{"formula": "LiCuZnHfS₄", "sg": "P222", "xc": "HSE06", "remark": "doubtful: it includes the strain energy of another functional's geometry", "alloy formation enthalpy from the P-42m parent compounds Cu₂ZnHfS₄ and Li₂ZnHfS₄ [meV/atom]": 2.765}
{"formula": "D024 TiPt₃", "case": "Ag atom occupying a Ti lattice site (Ag_Ti) (site 1 of 2), on 1 of 8 sublattice sites", "xc": "PET-MAD-S 1.6 (machine-learned potential)", "substitution energy [eV]": 3.66}